Simulation summary

* orthorhombic zirconium tungsten phosphate: r2SCAN P–O nearest-neighbor distance 1.53 Å, W–O nearest-neighbor distance 1.77 Å, Zr–O nearest-neighbor distance 2.03 Å
* PdAgGa4 (space group Fddd): r2SCAN average Bader volume of Pd 20.2 Å³, average Bader volume of Ag 20.1 Å³, average Bader volume of Ga 16.5 Å³
* tetragonal RbRhAs (space group P4/nmm): r2SCAN+rVV10 electron occupation of the 4p subshell per arsenic atom 3.7, DOS-weighted average of E − E_F over occupied As 4p states -4.14 eV
* KCrAs2OSe6 (space group C2): r2SCAN+rVV10 hole mass 24° off the ab-plane normal 1.9 mₑ, hole effective mass along a direction 9° from [10−1] 4.4 mₑ, hole effective mass along the b axis 6.6 mₑ
* Ca2SnGe (space group P21/m): r2SCAN elastic stiffness C44 38.9 GPa, elastic stiffness C55 27.9 GPa, elastic stiffness C66 30.8 GPa, elastic stiffness C15 -5.2 GPa, elastic stiffness C25 -0.5 GPa, elastic stiffness C35 5.9 GPa
* SbSe (space group Imm2): r2SCAN+rVV10 elastic stiffness C11 95.8 GPa, elastic stiffness C12 6.1 GPa, elastic stiffness C13 37.7 GPa, elastic stiffness C22 42.8 GPa, elastic stiffness C23 1.6 GPa, elastic stiffness C33 49.0 GPa
* monoclinic SnSb3Se6 (space group P21/m): r2SCAN+rVV10 average partial charge on tin by Bader partitioning 0.97 e, average partial charge on antimony by Bader partitioning 1.02 e, average partial charge on selenium by Bader partitioning -0.67 e
* orthorhombic Zr4IrPd (space group Cmmm): r2SCAN DOS at the Fermi level (SOC included) 0.59 per eV per atom
* ZrAgZn (space group P63/mmc): r2SCAN interband imaginary permittivity ε″ at 0.5 eV 33, interband imaginary permittivity ε″ at 0.75 eV 32, interband imaginary permittivity ε″ at 1 eV 33, interband imaginary permittivity ε″ at 1.25 eV 40, interband imaginary permittivity ε″ at 1.5 eV 41, interband imaginary permittivity ε″ at 2 eV 29
* orthorhombic USeS (space group Pnma): r2SCAN U-6d N(E_F) per eV per U atom 0.001, U-5f N(E_F) per eV per U atom 0.041, Se-4p N(E_F) per eV per Se atom 0.004, S-3p N(E_F) per eV per S atom 0.002
* trigonal SrMgAg2Zn2 (space group P-3m1): r2SCAN V_zz at the Sr nucleus -3.25 ×10²¹ V/m², asymmetry parameter of the electric field gradient at Sr 0.00, Sr NQCC (absolute value) 24.0 MHz, highest zero-field quadrupole resonance frequency of the Sr nuclei 3.99 MHz, V_zz at the Mg nucleus 0.75 ×10²¹ V/m², asymmetry parameter of the electric field gradient at Mg 0.00
* dolomite-type Mg0.5Cd0.5CO3: r2SCAN distance to the convex hull 0.0 meV atom⁻¹, cohesive energy per atom 5.37 eV/atom, ρ_calc 4.14 g/cm3
* Mg2HfVO6 (space group P1): r2SCAN+U B_0 180 GPa
* monoclinic Na3Y(PO4)2 (space group C2/m): r2SCAN electron occupation of the 4d subshell per yttrium atom 1.1, centroid of the occupied Y 4d PDOS (E_VBM = 0) -3.44 eV, electron occupation of the 3p subshell per phosphorus atom 1.1, centroid of the occupied P 3p PDOS (E_VBM = 0) -4.78 eV, electron occupation of the 2p subshell per oxygen atom 5.1, centroid of the occupied O 2p PDOS (E_VBM = 0) -2.45 eV
* monoclinic Y2RhZn (space group P21/m): r2SCAN worst-axis resistivity scaling figure of merit ρ_0 × λ 29.2 ×10⁻¹⁶ Ω m²
* cubic Fe15Ir (space group Pm-3m): r2SCAN interband imaginary permittivity ε″ at 3 eV 15, interband imaginary permittivity ε″ at 5 eV 6.2
* tetragonal Y5Ga2Bi (space group I4/mcm): r2SCAN Y–Ga nearest-neighbor distance 2.93 Å, Y–Bi nearest-neighbor distance 3.30 Å
* rhombohedral Sr2Mg2Ag15 (space group R-3m): r2SCAN CIELAB lightness 95, CIE 1976 a* coordinate 0.00, CIELAB b* (+ yellow, − blue) 3, CIELAB chroma 3
* monoclinic Ca2TaVO6 (space group P21/c): r2SCAN+U hydrostatic pressure coefficient of the energy gap -10.7 meV/GPa, calculated hydrostatic deformation potential of the gap (dE_g/dlnV) 1.93 eV, calculated volume deformation potential of the minimum direct band gap 1.39 eV, fractional change in magnetic moment per fractional change in volume 0.22, inverse volume compressibility 180 GPa
* orthorhombic Li3FeF6 (lithium hexafluoroferrate) (space group Pna21): r2SCAN+U volume 10.0 A^3/atom
* cubic Hf2MnFe (space group Fm-3m): r2SCAN with spin–orbit coupling orbital moment per Hf atom (M ∥ a) -0.047 Bohr magnetons, orbital moment per Mn atom (M ∥ a) -0.052 Bohr magnetons, orbital moment per Fe atom (M ∥ a) 0.070 Bohr magnetons
* monoclinic C17H20ClN (space group P21): r2SCAN+rVV10 average electron effective mass 4.00 mₑ
* rhombohedral LaCo2Ga (space group R-3m): r2SCAN V_zz at the La nucleus -11.7 ×10²¹ V/m², asymmetry parameter of the electric field gradient at La 0.00, La NQCC (absolute value) 58.2 MHz, highest zero-field quadrupole resonance frequency of the La nuclei 12.5 MHz, V_zz at the Co nucleus 5.48 ×10²¹ V/m², asymmetry parameter of the electric field gradient at Co 0.00
* tetragonal Ti2TaAu (space group P4/mmm): r2SCAN average Bader volume of Ti 11.2 Å³, average Bader volume of Ta 21.7 Å³, average Bader volume of Au 23.9 Å³
* trigonal La3N2S (space group P-3m1): r2SCAN worst-axis resistivity scaling figure of merit ρ_0 × λ 117 ×10⁻¹⁶ Ω m²
* gamma-Bi2MoO6: r2SCAN shear modulus 45.8 GPa, Young's modulus (Y) 103 GPa, Poisson's ratio (μ) 0.12, ρ_calc 8.07 g/cm3, inverse volume compressibility 45.0 GPa, Ranganathan–Ostoja-Starzewski anisotropy index 0.59 [lab value: density = 8.26 g/cm³ (γ, koechlinite, pycnometry)]
* tetragonal MgPd3 (space group I4/mmm): r2SCAN wavelength at the reflectance minimum 700 nm, R at the reflectance dip 55 %
* cubic Ca2Ge (dicalcium germanide) (space group Fm-3m): r2SCAN average partial charge on calcium by Bader partitioning 1.34 e, average partial charge on germanium by Bader partitioning -2.67 e
* Sr2TiSnO6 (space group Fm-3m): r2SCAN shifted to the HSE06 gap long-wavelength refractive index 2.02, high-frequency dielectric constant ε_∞ 4.07, n at 589 nm 2.06, Abbe coefficient 31, photon energy at which the direct absorption coefficient reaches 1 μm⁻¹ 4.92 eV, calculated excess of the optical onset over the energy gap 0.07 eV
* orthorhombic LaPtZn2Ga (space group Imm2): r2SCAN interband imaginary permittivity ε″ at 3 eV 9.5, interband imaginary permittivity ε″ at 5 eV 6.3
* hexagonal rubidium magnesium fluoride: r2SCAN Mg–F nearest-neighbor distance 1.98 Å, Rb–F nearest-neighbor distance 2.87 Å
* orthorhombic KFeCl4 (potassium tetrachloroferrate(III)) (space group Pnna): r2SCAN+U+rVV10 formation energy from the elements -1.49 eV/atom